Computed values

Compound & Space group & System & Functional & Computed electronic band gap [eV] \\
\hline
Ca$_{5}$Zn$_{4}$Ge & - & (110) slab, about 10 Å thick (on the ordered crystal's own axes) & hybrid DFT (HSE06) & 0.00 \\
ScZr2Ni2 & P4/mbm & (101) surface, 10.4 Å film & DFT-PBEsol & 0.00 \\